Calculated properties

1. Cs2RbI3 in I4/mmm, +1.5% uniaxial strain along [001]: PBEsol volume 54 A^3/atom
2. tetragonal Al2GaP3 in I-4m2: LDA volume 20 A^3/atom
3. rhombohedral Co3NiSi4 in R3, +1.2% axial strain in the [0001] direction: AM05 volume 11 A^3/atom
4. tetragonal AsLi2PPb in P4mm: MS2 theoretical energy gap 0.0 eV